W3MoSeTe7 [P3m1], substitutional Bi impurity at the Te site (BiTe) (site 3 of 7), site fraction 1/21; r2SCAN+rVV10 (remark: doubtful: the moment doesn't fit the electron count, so bands are partly filled on this k-mesh); total spin moment m_s of the cell: 0.611 Bohr magnetons; maximum spin magnetic moment on a single atom: 0.123 Bohr magnetons
TaFe2Al [P4/mmm], Si substituting for Al, 1 in 8; r2SCAN+rVV10 (remark: doubtful: the moment doesn't fit the electron count, so bands are partly filled on this k-mesh); total spin moment m_s of the cell: 0.784 Bohr magnetons; maximum spin magnetic moment on a single atom: 0.107 Bohr magnetons
Zn3Ga2Ge3N8 [P-4], neutral vacancy on the Ga sublattice (VGa) (site 1 of 2), 32 atoms/cell; DFT-r2SCAN; total spin moment m_s of the cell: 3 Bohr magnetons; maximum spin magnetic moment on a single atom: 0.539 Bohr magnetons
LaGe2TaO8 [I-4], Al substituting for Ge (site 1 of 2), 1 in 4; DFT-r2SCAN; total spin moment m_s of the cell: 1 Bohr magnetons; maximum spin magnetic moment on a single atom: 0.237 Bohr magnetons
Hf4SnS7Se3 [P3m1], neutral vacancy on the Se sublattice (VSe) (site 2 of 3), 45 atoms/cell; r2SCAN+D3(BJ) (remark: doubtful: the moment doesn't fit the electron count, so bands are partly filled on this k-mesh); total spin moment m_s of the cell: 1.684 Bohr magnetons; maximum spin magnetic moment on a single atom: 0.253 Bohr magnetons
Nb3TeCl7, neutral vacancy on the Cl sublattice (VCl) (site 2 of 3) in a sheet, 33 atoms/cell; DFT-r2SCAN; total spin moment m_s of the cell: 1 Bohr magnetons; maximum spin magnetic moment on a single atom: 0.157 Bohr magnetons
c-Hf3N4, substitutional Mn impurity at the Hf site (MnHf), with 8.33% manganese; SCAN+rVV10 (remark: doubtful: the moment doesn't fit the electron count, so bands are partly filled on this k-mesh); total spin moment m_s of the cell: 3.825 Bohr magnetons; maximum spin magnetic moment on a single atom: 3.533 Bohr magnetons
Cd3ZnS3Te [P3m1], substitutional Au impurity at the Zn site (AuZn), site fraction 1/4; r2SCAN+rVV10 (remark: doubtful: the moment doesn't fit the electron count, so bands are partly filled on this k-mesh); total spin moment m_s of the cell: 0.555 Bohr magnetons; maximum spin magnetic moment on a single atom: 0.105 Bohr magnetons